Simulation summary

* a-InGaZnO4, O atom (bonded to 1 In and 2 Zn; 3.81 Å from the defect) at an O vacancy holding one H (charge -1; as H on metal; the missing O was bonded to 2 Ga and 1 Zn; nearest metals Zn at 1.6 Å, Ga at 1.8 Å, Ga at 1.9 Å, Zn at 3.2 Å and In at 3.3 Å): r2SCAN (remark: not checked against measurements; a learned potential made the glass; it may ionize in a larger cell; metals trap two of the electrons, and in HSE06 such forms are almost never as stable as charge +1; without the cell's charged background, about 0.2 eV higher per unit of positive charge; with the core hole its sign may differ) initial-state O 1s core-level shift (CLS) from the mean O binding energy in the defect-free film -0.60 eV, O 1s binding energy shift without final-state effects, relative to the same atom in the absence of the defect 0.06 eV